Within r²SCAN+rVV10, (cyclopentadienyl)tris(dimethylamido)hafnium adsorbed on OH-terminated wz-CoO(0001), 5.7 bridge-bonded OH per nm², a model for cobalt's native oxide (1.40 nm² cell) (remark: not checked against measurements; includes a rearrangement of the surface) is found to have an adsorption energy of the intact molecule, negative when bound of -1.89 eV.

Within RPBE//r²SCAN+rVV10, Mo(CO)6 adsorbed on bare CoSi2(111), ending in a Si-Co-Si trilayer (1.10 nm² cell) (remark: not checked against measurements; a lower, reacted state exists; includes a rearrangement of the surface; the adsorbed molecule has a nearly broken bond) is found to have an adsorption energy of the intact molecule, negative when bound of 1.53 eV.

Tricarbonyl(trimethylenemethane)ruthenium adsorbed on a full inhibitor layer of butylphosphonic acid (bound by BuPO3H2 → PC4H10O3* + ½ H2; 5.4 per nm²), less one molecule per cell, on clean Co(0001) surface (1.47 nm² cell) was studied in r²SCAN+rVV10 (remark: not checked against measurements), where its adsorption energy of the intact molecule, negative when bound equals -0.55 eV.

Within rev-vdW-DF2//r²SCAN+rVV10, tricarbonyl(trimethylenemethane)ruthenium adsorbed on a full inhibitor layer of butanethiol (bound by BuSH → C4H9S* + H*; 4.4 per nm²) on pristine NiSi(010) in the Pnma setting, where b is the smallest lattice parameter (1.13 nm² cell) (remark: not checked against measurements; the slab has a lower form) is found to have an adsorption energy of the intact molecule, negative when bound of -0.49 eV.

Within RPBE//r²SCAN+rVV10, bis(cyclopentadienyl)ruthenium adsorbed on (111) face of TiN with a complete NH adlayer in the bulk-continuation nitrogen sites (0.93 nm² cell) (remark: not checked against measurements) is found to have an adsorption energy of the intact molecule, negative when bound of 0.33 eV.

MoCl5 adsorbed on a full inhibitor layer of 2,2,6,6-tetramethyl-3,5-heptanedione (enol) (bound by Hthd + OH* → C11H19O2* + H2O; 1.8 per nm²), less one molecule per cell, on OH-terminated amorphous Al2O3 (7.2 OH nm⁻²) (1.11 nm² cell) was studied in rev-vdW-DF2//r²SCAN+rVV10 (remark: not checked against measurements; energies may be too low, as the slab itself rearranged; one patch of a glass that a learned potential made; the slab has a lower form), where its adsorption energy of the intact molecule, negative when bound equals -1.85 eV.

Within ωB97M-V//r²SCAN+rVV10, MoO2Cl2 adsorbed on a full inhibitor layer of butylphosphonic acid (bound by BuPO3H2 + OH* → PC4H10O3* + H2O; 1.4 per nm²), less one molecule per cell, on native oxide of tungsten, modeled as amorphous WO3 with 4.1 OH per nm² (1.46 nm² cell) (remark: not checked against measurements; one patch of a glass that a learned potential made) is found to have an adsorption energy of the intact molecule, negative when bound of -0.73 eV.

Within rev-vdW-DF2//r²SCAN+rVV10, bis(ethylcyclopentadienyl)ruthenium adsorbed on a full inhibitor layer of 1-hexene (bound by BuCHCH2 → C6H11* + ½ H2; 2.7 per nm²) on clean Cu(111) surface (1.48 nm² cell) (remark: not checked against measurements) is found to have an adsorption energy of the intact molecule, negative when bound of -0.77 eV.

H2 adsorbed on Si(100)-(2×1), with one H on each dimer atom, carrying the product of Ru(PhEt)(Et-chd) → Ru(PhEt)* + Et-chd (1.18 nm² cell) was studied in HSE06-D3(BJ)//r²SCAN+rVV10 (remark: not checked against measurements; the precursor's own reaction is doubtful), where its adsorption energy of the intact molecule, negative when bound equals -0.12 eV.

Tetrakis(dimethylamido)hafnium adsorbed on a full inhibitor layer of pinacolborane (bound by HBpin + H* → BC6H12O2* + H2; 3.3 per nm²), less one molecule per cell, on OH-terminated amorphous HfO2 (6.7 OH nm⁻²) (1.19 nm² cell) was studied in r²SCAN+rVV10 (remark: not checked against measurements; one patch of a glass that a learned potential made), where its adsorption energy of the intact molecule, negative when bound equals -0.92 eV.

H2O adsorbed on a full inhibitor layer of butanethiol (bound by BuSH + OH* → C4H9S* + H2O; 4.1 per nm²) on native oxide of molybdenum, modeled as amorphous MoO3 with 4.1 OH per nm² (1.46 nm² cell) was studied in HSE06-D3(BJ)//r²SCAN+rVV10 (remark: r2SCAN+rVV10 missed its lab check on layers' densities and losses; one patch of a glass that a learned potential made), where its adsorption energy of the intact molecule, negative when bound equals -0.76 eV.

Within optB88-vdW//r²SCAN+rVV10, MoO2Cl2 adsorbed on a full inhibitor layer of aniline (bound by aniline → C6H6N* + ½ H2; 3.5 per nm²), less one molecule per cell, on tungsten (110) surface with an ordered (2×1) oxygen adlayer in three-fold hollows at half-monolayer coverage (1.70 nm² cell) (remark: not checked against measurements) is found to have an adsorption energy of the intact molecule, negative when bound of -2.31 eV.

(1,3-cyclohexadiene)(methylcyclopentadienyl)iridium adsorbed on clean Ru(0001) surface (1.01 nm² cell) was studied in optB88-vdW//r²SCAN+rVV10 (remark: not checked against measurements; crowded by its periodic images; the adsorbed molecule has a nearly broken bond), where its adsorption energy of the intact molecule, negative when bound equals -2.99 eV.

Within optB88-vdW//r²SCAN+rVV10, H2 adsorbed on methylated amorphous SiO2 (a model of SiOCH), with 2.8 Si-CH3 and 1.4 OH per nm², carrying the product of O-H* + Ru(acac)2(CO)2 → O-Ru(acac)(CO)2* + Hacac (1.45 nm² cell) (remark: not checked against measurements; one patch of a glass that a learned potential made; the slab may have a lower form) is found to have an adsorption energy of the intact molecule, negative when bound of -0.37 eV.

Tetrakis(dimethylamido)hafnium adsorbed on a full inhibitor layer of aniline (bound by aniline → C6H6N* + ½ H2; 3.4 per nm²) on bare WC(0001), W-terminated (0.88 nm² cell) was studied in r²SCAN+rVV10 (remark: not checked against measurements; crowded by its periodic images; the layer has a lower form), where its adsorption energy of the intact molecule, negative when bound equals -1.03 eV.

H2 adsorbed on a full inhibitor layer of butanoic acid (bound by nPrCOOH → C4H7O* + O* + ½ H2; 3.9 per nm²) on clean Mo(110) surface (1.54 nm² cell) was studied in RPBE//r²SCAN+rVV10 (remark: r2SCAN+rVV10 missed its lab check on layers' densities and losses), where its adsorption energy of the intact molecule, negative when bound equals 0.37 eV.

Within rev-vdW-DF2//r²SCAN+rVV10, HfCl4 adsorbed on a full inhibitor layer of acetylacetone (enol) (bound by Hacac + OH* → C5H7O2* + H2O; 2.8 per nm²), less one molecule per cell, on OH-covered Cu2O(100) (5.6 bridging OH per nm²), a model for native Cu oxide (1.43 nm² cell) (remark: not checked against measurements) is found to have an adsorption energy of the intact molecule, negative when bound of -1.54 eV.

H2 adsorbed on AlN(0001), with NH2 on three in four of the top Al atoms and NH3 on the rest, carrying the product of N-H* + MoCp2H2 → N-MoH2(C5H5)* + CpH (1.00 nm² cell) was studied in r²SCAN+rVV10 (remark: not checked against measurements; the polar slab has an unscreened field; the precursor's own reaction is doubtful), where its adsorption energy of the intact molecule, negative when bound equals -0.09 eV.

HfCl4 adsorbed on rutile SnO2(110) terminated by 4.7 terminal and 4.7 bridging OH groups per nm² (1.29 nm² cell) was studied in optB88-vdW//r²SCAN+rVV10 (remark: not checked against measurements; sensitive to the slab's thickness), where its adsorption energy of the intact molecule, negative when bound equals -1.66 eV.

Within HSE06-D3(BJ)//r²SCAN+rVV10, H2 adsorbed on hydroxylated monoclinic ZrO2(-111), with 4.5 bridging OH per nm², carrying the product of O-H* + Mo(MeCp)(CO)2(NO) → O-Mo(CO)2(NO)* + MeCpH (1.33 nm² cell) (remark: not checked against measurements; the reference surface relaxed to a lower form) is found to have an adsorption energy of the intact molecule, negative when bound of -0.10 eV.

Within optB88-vdW//r²SCAN+rVV10, tricarbonyl(trimethylenemethane)ruthenium adsorbed on a full inhibitor layer of 1,2-ethanedithiol (bound by ethanedithiol + NH2* → C2H5S2* + NH3; 3.4 per nm²) on amorphous Si3N4 with 4.3 NH2 and 4.3 NH per nm² (1.16 nm² cell) (remark: not checked against measurements; one patch of a glass that a learned potential made; the reference layer relaxed to a lower form; the slab has a lower form) is found to have an adsorption energy of the intact molecule, negative when bound of -0.68 eV.

Tetrakis(dimethylamido)hafnium adsorbed on Ge(100)-(2×1):H with one H per dimer atom (1.28 nm² cell) was studied in rev-vdW-DF2//r²SCAN+rVV10 (remark: not checked against measurements), where its adsorption energy of the intact molecule, negative when bound equals -0.60 eV.

Within optB88-vdW//r²SCAN+rVV10, (cyclopentadienyl)tris(dimethylamido)hafnium adsorbed on OH-terminated amorphous InGaZnO4 (6.9 OH nm⁻²) (1.16 nm² cell) (remark: not checked against measurements; one patch of a glass that a learned potential made; the slab has a lower form) is found to have an adsorption energy of the intact molecule, negative when bound of -2.57 eV.

Within r²SCAN+rVV10, MoCl5 adsorbed on a full inhibitor layer of aniline (bound by aniline + OH* → C6H6N* + H2O; 4.9 per nm²) on hydroxylated wurtzite ZnO(0001) (5.6 bridging OH/nm²) (1.44 nm² cell) (remark: not checked against measurements; the adsorbed precursor is ionized, so this holds only at about one per cell; the polar slab has an unscreened field) is found to have an adsorption energy of the intact molecule, negative when bound of -0.99 eV.